- methylated amorphous SiO₂ with 2.8 Si-CH₃/nm² and 1.4 OH/nm² (model of SiOCH), reaction OH* + AcOH → OAc* + H2O (AcOH = acetic acid), simulation cell cross-section 1.45 nm²: optB88-vdW//r2SCAN+rVV10 (remark: r2SCAN+rVV10 missed its lab check on barriers; one patch of a glass that a learned potential made; the slab may have a lower form) apparent barrier (transition state vs. separated reactants) -0.04 eV
- elementary step C₂H₄* + * → CH₂CH* + H* on Pt(111): RPBE//rev-vdW-DF2 (remark: not checked against measurements) energy of reaction with all species adsorbed separately 0.21 eV